Simulation summary

At the rev-vdW-DF2 level, an ordered monolayer of the sulfonic acid C4H10O3S (R-SO3H → RSO3* + H*, R = butyl, H* on a surface anion) on clean α-Al2O3(1-102) surface (molecules packed at 2.74 per nm², 2 to a cell) (remark: not checked against measurements) shows an average reaction energy per adsorbate (uncoated surface and gas as reference, negative = favourable) of -3.61 eV and a reaction energy per unit area relative to the uncoated surface and gas-phase molecules (negative = favorable) of -9.9 eV/nm².
At the r2SCAN+rVV10//rev-vdW-DF2 level, the reaction RhCl(CO)2* → RhCl(CO)* + CO* on Al/Rh-terminated RhAl(110) precovered with 5.9 Cl per nm² (cell cross-section 1.01 nm^2) (remark: the same calculation in rev-vdW-DF2 missed its lab check on clean surfaces' barriers) shows a transition-state level on the energy profile, with the gas-phase reactant as zero of -1.62 eV and a transition-state energy relative to that on the clean surface, both referenced to the gas phase of 1.87 eV.
According to r2SCAN+rVV10, the etch step ClF3(g) → ClF2 (on 1 O) + F (on 1 Zr) (ClF3 breaking its Cl-F bond) on clean monoclinic ZrO2(-111) surface (supercell cross-section 1.33 nm²) has a pre-reaction highest occupied energy level of the slab with respect to vacuum of -6.88 eV and an energy of the lowest unoccupied state of the initial slab, referenced to vacuum of -2.72 eV.
At the B2GP-PLYP-D3(BJ)//ωB97X-D3(BJ) level, the gas-phase dissociative electron attachment e⁻ + GeMe3(dmp) → GeMe3⁻ + dmp (dmp: 3-dimethylaminopropyl) (remark: not checked against measurements) shows a thermodynamic threshold energy at 0 K of 2.17 eV.
According to DD-r2SCAN, B on Ga's site next to Li on Ga's site in wurtzite GaN (P63mc) (net spin 1 μB at charge +1 and 0 μB at charge 0, in a metastable form at charge 0) (remark: the same atoms are lower as another defect) has a (+1/0) thermodynamic transition level above the valence band edge of 1.81 eV and a (+1/0) thermodynamic transition level below the conduction band edge of 1.88 eV.
At the r²SCAN level, the Σ7(321)[-111] symmetric tilt GB of CsCl-type RuAl with P replacing Al (solute coverage 1.0 atoms/nm²) (remark: not checked against measurements) shows a minimum E_seg with respect to an equivalent bulk RuAl site (negative if bound) of -0.58 eV.
According to ωB97M-V/C-PCM//B3LYP-D4, Si-O bond breaking by HF2⁻(aq) in SiO2 modeled as a Si(OSiH3)F2-OSiH3 cluster (associative pathway, 6 additional explicit waters, etchant concentration 1 mol/L) (remark: this method missed its lab check) has a G(reactant complex) − G(separated reactants) at 25 °C of 37.9 kJ/mol, a G_rel of the 1st TS (forming Si–F bond, 25 °C, zero at separated reactants) of 38.8 kJ/mol, a G(first intermediate, adduct) − G(separated reactants) at 25 °C of 4.6 kJ/mol, a Gibbs free energy of TS2 (Si–F bond formation with H transfer) relative to the separated reactants at 25 °C of 39.6 kJ/mol, a free energy of intermediate 2 (an adduct) with respect to the isolated reactants at 25 °C of 13.3 kJ/mol and a ΔG(INT3, adduct) vs. separated reactants at 25 °C of -0.2 kJ/mol.
At the rev-vdW-DF2 level, the saddle-point configuration for an inward F hop at the Rh(110) surface (1.6 F atoms per nm², between the lowest-energy surface and subsurface (depth ≤ 2.15 Å) sites) (remark: the saddle leads to a state with a displaced host atom) shows a greatest distance moved by a host atom of 2.43 Å and a lattice distortion energy of the host of 2.79 eV.
According to r²SCAN, N diffusion in bulk W (remark: this method missed its lab check) has a substitutional N energy relative to the most stable N site there of 0.93 eV and an interstitial N energy relative to the most stable N site there of 0.00 eV.
At the HSE06 ΔSCF on r2SCAN+rVV10 geometries level, a C atom (bonded to 2 H, O and C; one of 4 alike) of intact adsorbed Si(OEt)4 on clean m-HfO2(-111) (adsorbed at a surface density of 0.76 × 10¹⁴ per cm²) (remark: its lab check passed, but had no case like this) shows an E_B(C 1s) (adsorbate-free surface E_vac = 0, calibrated to one experimental line) of 291.90 eV.
At the LAK on r2SCAN geometries level, an O atom (bonded to 1 In and 2 Ga; 3.00 Å from the defect) at an O vacancy holding one H (charge -1; as H on metal; the missing O was bonded to 2 In and 1 Ga; nearest metals Ga at 1.9 Å, In at 2.2 Å, In at 2.3 Å, In at 3.0 Å and In at 3.6 Å) in a-In-Ga-O (cation ratio In:Ga = 2:1) (remark: such values missed their lab check; a learned potential made the glass; it may ionize in a larger cell; metals trap two of the electrons, and in HSE06 such forms are almost never as stable as charge +1; includes a lasting rearrangement of the glass) shows a nuclear quadrupole coupling constant C_Q of ¹⁷O of 5.65 MHz.
At the HSE level, interstitial O atom in the vicinity of the a-La2O3/a-SiO2 interface (2.0 Å into the amorphous SiO2 from interface 1, bonded to 1 La + 1 O + 1 Si at charge 0, bonded to 2 Si at charge -2) (remark: one site in one model) shows a net spin polarization N↑ − N↓ in charge state 0 of 0.00 μB, a shortest bond distance from the O atom, to a neighboring O, charge state 0 of 1.444 Å and a Q(O) from IAO analysis, charge state 0 of -0.48 e.
According to r2SCAN+rVV10, the etch step (*O)2Si(OH)2 + H2O(g) → (*O)Si(OH)3 + *OH (H2O breaking the Si-O back bond; once the site has reacted with 1 H2O) on a-SiO2 slab carrying 1.4 free OH per nm² of surface (Si center with Si-O distances of 1.61, 1.62, 1.63 and 1.63 Å before reaction, 1.63 Å bond cleaved, 1.45 nm² simulation cell) (remark: one patch of a glass that a learned potential made; one site of one small amorphous model; the surface is metastable, as it has a lower form) has a ZPE correction to E_a (adsorbed state → TS) of -0.07 eV, a ΔZPE (separated reactants → TS) of 0.05 eV, a ZPE correction to the reactant adsorption energy of 0.11 eV and a vibrational zero-point correction to the product energy with respect to the infinitely separated reactants of 0.09 eV.
At the BEEF-vdW on rev-vdW-DF2 geometries level, an ordered monolayer of the thiol C6H6S (R-SH → RS* + ½ H2, R = phenyl) on clean (100) facet of ZrN (molecules packed at 3.82 per nm², 2 to a cell) (remark: this kind of calculation missed its lab check; such changes were mostly too negative) shows a ΔWF upon coating of 1.05 eV.
At the RPBE//r2SCAN+rVV10 level, the reaction O-H* + O-Zr(C5H5)(NMe2)2* → (O)2Zr(C5H5)(NMe2)* + HNMe2 (later ligand exchange; following O-H* + ZrCp(NMe2)3 → O-Zr(C5H5)(NMe2)2* + HNMe2; the grafted Zr is bonded to one O of the surface; one surface proton has also moved) on amorphous Ta2O5 with 4.7 OH/nm² (periodic surface cell, 1.27 nm²) (remark: not checked against measurements; one patch of a glass that a learned potential made; the starting surface has a lower form) shows a ΔE_rxn (separated products) of -0.21 eV, a reaction energy including product desorption, at the best site found of -0.63 eV, a reaction energy ΔE before by-product desorption, products adsorbed of 0.13 eV and a ΔE_des of the gaseous product of -0.34 eV.
According to HSE06 on r2SCAN geometries, an O atom (bonded to 3 Ga at 1.86 to 1.94 Å) (the higher in coupling of 2 such) in Ga2O3 in the amorphous phase (pristine structure from quench run 6) (remark: such values missed their lab check; a learned potential made the glass) has a nuclear quadrupole coupling constant C_Q of ¹⁷O of 6.22 MHz.
At the HSE06 on r2SCAN geometries level, an H atom (of a hydroxyl; nearest O at 0.994 and 1.71 Å; its O has Ga at 2.02 Å (which has 6 O), In at 2.26 Å (5 O), In at 2.35 Å (7 O)) at interstitial H (charge -1; as a hydroxyl; nearest metals Ga at 2.3 Å, Ga at 2.5 Å, In at 2.5 Å, Ga at 2.9 Å and In at 3.0 Å) in a-In-Ga-O (cation ratio In:Ga = 1:2) (remark: such values missed their lab check, which had only other elements; a learned potential made the glass; metals trap two of the electrons, and in HSE06 such forms are almost never as stable as charge +1; includes a lasting rearrangement of the glass) shows a nuclear quadrupole coupling constant C_Q of ²H of 0.208 MHz and an electric field gradient asymmetry parameter of 0.07.
According to r2SCAN molecular dynamics, the recoil ejection of O from the surface of fluorinated bixbyite Y2O3(111), with 3.1 bridging F per nm² (kick along the outward normal to the O atom, which has 3 O-Y bonds to the surface and lies 0.55 Å below the highest atom, 1.94 nm² cell at 0 K, one trajectory after a recoil of 10.79 eV) has a potential energy change at 48.38 fs of 8.52 eV, a potential energy change at 59.63 fs of 8.80 eV and a potential energy change at 71.72 fs of 8.93 eV.
According to RPBE//r2SCAN+rVV10, the reaction TiCl4 → TiCl3* + Cl* (dissociative adsorption) on bare Ti(0001) (1.19 nm² cell) (remark: not checked against measurements; its electronic state is in doubt; other bonds change too; r2SCAN+rVV10's magnetism here may be an artefact) has a reaction energy relative to the separated reactants of -3.68 eV.
According to HSE06 on r2SCAN geometries, Au substituting for Si at the 90° Shockley partial in cubic Si (Fd-3m) (Burgers vector 1/6⟨112⟩, line along ⟨110⟩, glide plane (111), core structure: glide set, with the single-period reconstruction, one defect per 15.4 Å of line) (remark: the same calculation in r2SCAN missed its lab check) has a binding energy to the dislocation (positive = attractive) at a Fermi level 0.1 eV above the VBM of 1.62 eV and a binding energy to the dislocation (positive = attractive) at a Fermi level 0.98 eV above the VBM of 1.68 eV.
At the ωB97M-V/SMD//B3LYP-D4 level, HCl attack on an InCl2(H2O)-AsH2 cluster representing InAs with In–As bond rupture in aqueous medium (with 3 extra waters treated explicitly, 1 mol L⁻¹ preassembled etchant, metal first coordinates the incoming group) (remark: this method missed its lab check; includes the metal's uptake of water; the metal may hold too few waters) shows a ΔG_PC relative to isolated reactants (T = 25 °C) of -19.5 kJ/mol.
According to harmonic transition-state theory on RPBE//rev-vdW-DF2, the reaction cyclo[CCCH2CCHCHCHCH]* → CH2CCHCHCHCHCC* on Al/Cu-terminated θ-CuAl2(101) has a decadic logarithm of the forward rate coefficient in s⁻¹ at 200 °C of 3.1, a decadic logarithm of the forward rate coefficient in s⁻¹ at 300 °C of 5.1, a decadic logarithm of the forward rate coefficient in s⁻¹ at 400 °C of 6.5 and a log10 of the reverse rate constant in s⁻¹ at 300 °C of 8.3.
At the HSE level, a regular C-C bond with an additional S near the polar 4H-SiC/SiO2 interface (model 4) (distance from interface 1 1.1 Å, within 4H-SiC, (0001) Si-face in contact with SiO2) (remark: one site in one model; the defect moves or rebonds away from this site) shows a net spin polarization N↑ − N↓ in charge state 0 of 0.00 μB, a shortest bond length of the S atom, to H, charge state 0 of 1.330 Å and a Q(S) from IAO analysis, charge state 0 of 0.02 e.
According to HSE, Ge_La in hexagonal La2O3 (charge -2, spin 1/2, about C1 symmetry, nucleus: O with 5 La at 2.39 to 2.81 Å, 3.43 Å from the atom with the most spin) (remark: this charge is never the stable one) has a ¹⁷O A-tensor eigenvalue of smallest magnitude of -7.14 MHz, a ¹⁷O A-tensor eigenvalue of intermediate magnitude of -7.24 MHz, a principal component of A(¹⁷O) with the largest absolute value of -14.2 MHz and a core spin-polarisation contribution to A_iso(¹⁷O) of 1.86 MHz.
At the harmonic transition-state theory on rev-vdW-DF2 level, the reaction AlH3(N(CH3)3)* → AlH2(N(CH3)3)* + H* on Mo(110) precovered with 2.3 (Cp) per nm² (1.75 nm² cell) (remark: this method missed its lab check on clean surfaces' barriers; may be too fast, as any rise to the separated fragments isn't counted) shows a log₁₀ of the reaction probability per gas-surface collision at 300 °C, without blocking by the layer of 0.0.
At the optB88-vdW//rev-vdW-DF2 level, (CH3)3CNH2 adsorbed on Ir(111) precovered with 3.1 acac per nm² (1.61 nm² cell, acac: acetylacetonate) (remark: the same calculation in rev-vdW-DF2 missed its lab check on clean surfaces; the layer rearranges into a higher form than its reference, and a lower one may exist; the layer has a lower arrangement that the search missed; the search may have missed a lower arrangement of the layer; the clean surface's cell may differ in width) shows a change in E_ads with respect to the pristine surface (positive = less strongly bound) of 1.18 eV.
According to HSE06 on r2SCAN geometries, a Zn atom (bonded to 4 O; 2.85 Å from the defect) at interstitial H (charge -1; as a hydroxyl; nearest metals Zn at 2.3 Å, Zn at 2.4 Å, Ga at 2.6 Å, Zn at 2.9 Å and Ga at 2.9 Å) in amorphous Ga-Zn oxide (Ga:Zn = 1:1) (remark: such values missed their lab check; a learned potential made the glass; metals trap two of the electrons; includes a lasting rearrangement of the glass) has a ⁶⁷Zn quadrupole coupling constant (C_Q) of 23.6 MHz.
According to r2SCAN+rVV10//rev-vdW-DF2, the reaction MoH2Cp2* → MoH2(cyclo[CCHCHCHCH])(Cp)* + H* on Si-terminated tetragonal MoSi2(112) precovered with 4.8 CH3 per nm² (1.65 nm² cell) (remark: the same calculation in rev-vdW-DF2 missed its lab check on clean surfaces' barriers) has an activation barrier relative to the adsorbed reactant of 1.60 eV and a transition-state level on the energy profile, with the gas-phase reactant as zero of 1.10 eV.
According to DD-RSH-CAM, interstitial Ag in alpha-TeO2 (P41212) has a nearest-neighbour Ag–O distance, charge state +3 of 1.94 Å, a nearest-neighbour Ag–O distance, charge state +2 of 2.03 Å, a nearest-neighbour Ag–O distance, charge state +1 of 2.25 Å and a nearest-neighbour Ag–O distance, charge state -1 of 2.21 Å.
According to r2SCAN+rVV10, a free-standing (111) slab of polar orthorhombic (Pca21) Hf0.5Zr0.5O2 with 5 cation layers (each surface takes up 4 O as peroxide per 45 Å² cell, polar direction c, Hf and Zr ordered in alternate layers) (remark: not checked against measurements) has an effective coordination number (ECoN) of cation layer 3 from the positive polar face of 6.5 and an effective coordination number (ECoN) of cation layer 4 from the positive polar face of 6.3.
According to ωB97X-D3(BJ), the encounter complex for gas-phase conversion of ScH2Br and SiH4 into ScH3 and SiH3Br by ligand exchange (total electron spin 0) has a distance between the Si and Br atoms that become bonded in the reaction of 4.62 Å and a Si-Br Mayer bond order (bond formed by the reaction) of 0.00.
According to LAK on r2SCAN geometries, a Zn atom (bonded to 4 O; 2.94 Å from the defect) at an O vacancy with one H 3.9 Å away (charge -1; as H on metal; the missing O was bonded to 1 Ga and 3 Zn; the metals nearest to the vacant site are Zn at 1.5 Å, Zn at 1.6 Å, Zn at 1.8 Å, Zn at 2.0 Å and Zn at 3.3 Å) in amorphous Ga-Zn oxide (Ga:Zn = 1:2) (remark: such values missed their lab check; a learned potential made the glass; metals trap two of the electrons, and in HSE06 such forms are almost never as stable as charge +1) has a ⁶⁷Zn quadrupole coupling constant (C_Q) of 27.4 MHz.